Computed values

- trigonal Ga2InPAs2 [No. 156], ε_biax = +3% in the (0001) plane: DFT-r2SCAN strain energy 19.03 meV per atom, mean biaxial stress (tension positive) 4.137 GPa
- tetragonal CrCo5Cu2 [No. 139]: DFT-HSE06 (remark: doubtful: the cell isn't fully relaxed) magnetization M 1.73 Bohr magnetons per atom
- monoclinic MgCd2Sc6In3 [No. 12]: DFT-r2SCAN V/N 22.2 Å³ per atom
- orthorhombic ZrNbTi2Si4 [No. 47]: DFT-r2SCAN calculated density 5.176 g/cc, mean NN distance 2.625 Å, unit-cell edge length a 3.679 Å, lattice parameter b 4.512 Å, cell parameter along the c axis 7.580 Å, average nearest-neighbor distance at the 12-coordinate Nb site 2.812 Å
- orthorhombic Ni3Se [No. 63]: vdW-DF2 (remark: doubtful: it includes the strain energy of another functional's geometry) formation energy 0.42 eV atom⁻¹
- tetragonal In2B3N5 [No. 119], at 2 gigapascals: DFT-PBEsol electron effective mass 0.19 m0
- Al7AsSb6 [I-4m2]: PET-OMat-S (machine-learned potential) bulk modulus B_0 51 GPa
- triclinic C12H4F4Cl2O2 [No. 2]: DFT (LDA) V/N 10.6 Å³ per atom
- monoclinic MgHgZn2S3Se [No. 8]: RS-DDH computed energy gap 2.32 eV
- trigonal TiSn2O6 [No. 162]: DFT (LDA) computed minimum direct band gap 2.498 eV
- Ta4SeS11 [Pm], -2% biaxial strain in the (010) plane: r2SCAN+D3(BJ) strain energy 7.183 meV per atom, mean biaxial stress (tension positive) -3.143 GPa
- CsLuCl2Br2 [R3m], at 2 GPa: r2SCAN+rVV10 hole effective mass (harmonic mean over directions) 1.466 m0